Calculated properties

1. Hf4C3N (Cmmm): PET-OMAD-S (machine-learned potential) lowest zone-center optical phonon frequency (negative if imaginary) 118.4 1/cm
2. Mn2CuAgSb2 (P-4m2, tetragonal): PBEsol N(E) within ~0.2 eV of EF 0.550 states/eV per atom, maximum site-projected spin moment 3.527 μB
3. MoWP2As2 (Cm, monoclinic), ε_[001] = +1%, uniaxial: AM05 N(E) within ~0.2 eV of EF 0.186 states/eV per atom
4. Ir6ScBaSi4 (P6/mmm, hexagonal), 6 GPa: PBEsol unit-cell edge length a 5.523 Å, length of lattice vector c 7.261 Å, calculated density 12.54 g/cm^3, average nearest-neighbor distance 2.526 Å, minimum first-shell distance around Sc 3.189 Å, longest Sc bond length in the first coordination shell 3.630 Å
5. ZnCu (Pm-3m, cubic), with the lattice vectors of AuZn: PBE N(E) within ~0.2 eV of EF 0.290 states/eV per atom, ⟨vF⟩ 12.45 10⁵ m/s
6. erbium monosulfide (ErS) (F-43m, cubic), biaxially strained by -2.25% in the (001) plane: PBE net magnetic moment μ 1.2 μ_B/atom
7. Sn2CdO3, atomically thin sheet, with the lattice vectors of MgSn2O3: PBE ionization potential (IP) 4.7 eV
8. Cd2ZnTe3 (Imm2), -3% biaxial strain in the (010) plane: r2SCAN (remark: without LO-TO splitting) highest phonon wavenumber at q = 0 (without LO–TO splitting) 177 1/cm
9. hexagonal lanthanum sesquioxide (P-3m1, trigonal), biaxially strained by +2% in the (0001) plane: PBE elastic strain energy 8.404 meV atom⁻¹, mean in-plane stress (negative in compression) 4.049 GPa
10. WNb2CN2 (P3m1, trigonal): MACE-MPA-0 (machine-learned potential) second-order elastic constant C44 91.20 GPa, VRH Poisson's ratio 0.336, speed of sound (longitudinal, polycrystalline) 7.053 km/s, polycrystalline shear wave velocity 3.503 km/s, ΘD (elastic) 530.5 K
11. SnSi2 (I4/mmm): PBE average volume per atom 20 Å³/atom
12. Zn3MgO4 (P3m1, trigonal), biaxially strained by -2% in the (0001) plane: PET-OMAD-S (machine-learned potential) elastic strain energy 6.475 meV atom⁻¹, mean in-plane stress (negative in compression) -4.359 GPa
13. GaNi2Fe3La (P6_3/mmc, hexagonal): PBE unit-cell edge length a 4.902 Å, length of lattice vector c 19.95 Å
14. PtIrSi2 (Pmc2_1, orthorhombic), +5.4% [010]/[100] shear strain: PBEsol N(E) within ~0.2 eV of EF 0.151 states/eV per atom, elastic strain energy 14.85 meV atom⁻¹, shear component of the stress tensor 6.062 GPa
15. scheelite-type NaO4I: PBE static dielectric constant κ 9; vs experimental value: static permittivity = 6.3 (scheelite structure, polycrystal, 298 K)
16. CdHgS2 (Cm): PBEsol calculated density 6.229 g/cm^3, average nearest-neighbor distance 2.531 Å, unit-cell edge length a 13.74 Å, lattice constant b 4.148 Å, length of lattice vector c 7.164 Å, lattice parameter β (conventional cell) 100.1 °
17. PtRbCsCl6 (F-43m, cubic), 8 GPa: PBEsol conduction-band effective mass 0.46 mₑ
18. yttrium monoaluminate (YAlO3) (I4/mcm, tetragonal): r2SCAN (remark: without LO-TO splitting) highest phonon wavenumber at q = 0 (without LO–TO splitting) 804 1/cm
19. VInS2Se2 (Cm, monoclinic): LDA N(E) within ~0.2 eV of EF 0.322 states/eV per atom, spin polarization near the Fermi level 57.52 %, maximum site-projected spin moment 2.022 μB
20. Sn3As4 (Fd-3m, cubic): rev-vdW-DF2 computed band-gap energy 0.0 eV
21. Ga4InAlAs6 (Cm, monoclinic), biaxially strained by +2.4% in the (001) plane: PBE average volume per atom 26 Å³/atom
22. Pb2CdMgO4 (I4mm, tetragonal), biaxially strained by +0.8% in the (001) plane: rVV10 elastic strain energy 1.017 meV atom⁻¹, mean in-plane stress (negative in compression) 1.114 GPa
23. Ta2HfC3 (P-3m1, trigonal): PBE unit-cell edge length a 3.203 Å, length of lattice vector c 7.842 Å, calculated density 13.73 g/cm^3, average nearest-neighbor distance 2.256 Å
24. RuZrSr2O6 (I4/m, tetragonal): PBE N(E) within ~0.2 eV of EF 0.255 states/eV per atom, spin polarization near the Fermi level -97.09 %, maximum site-projected spin moment 1.333 μB
25. NiPtHf2Si2 (P2_1/m, monoclinic): PBEsol average volume per atom 15 Å³/atom
26. Ga4TeSe3 (P3m1), +1% biaxial strain in the (0001) plane: PBE+D3(BJ) (remark: doubtful: the gap is so narrow that the bands may be inverted) directional harmonic mean hole mass ⟨1/mh*⟩⁻¹ 0.104 mₑ
27. Sn8C5Ge3 (Pm, monoclinic), 10 GPa: r2SCAN average volume per atom 17 Å³/atom
28. Ga3In3PSb5 (Cm, monoclinic): PBE formation enthalpy -0.1 eV atom⁻¹
29. GaInCu2O4 (P-3m1, trigonal), biaxially strained by -2.4% in the (0001) plane: PBEsol elastic strain energy 10.62 meV atom⁻¹, mean in-plane stress (negative in compression) -5.657 GPa
30. NbS2 (P-3m1), on the lattice of PtS2: PBE N(E) within ~0.2 eV of EF 0.903 states/eV per atom, ⟨vF⟩ 3.175 10⁵ m/s
31. HfMoN2 (P-6), +1% uniaxial strain along [0001]: MACE-MPA-0 (machine-learned potential) elastic strain energy 0.853 meV atom⁻¹, σ_uniaxial (tensile > 0) 2.270 GPa
32. wurtzite magnesium monoxide, ε_[11-20] = +1.6%, uniaxial: LDA elastic strain energy 1.073 meV atom⁻¹, σ_uniaxial (tensile > 0) 1.666 GPa